DFT results

r²SCAN+U run on Ti2VO4 (space group C2/m) finished: density = 4.47 g/cm^3, formation energy with respect to competing phases = 37 meV per atom
DFT (r2SCAN) run on LaHgAl (space group C2/m) finished: density = 8.03 g/cm^3, formation energy with respect to competing phases = -2 meV per atom, crystal binding energy relative to isolated atoms = 3.23 eV/atom, DOS at EF = 0.46 per eV per atom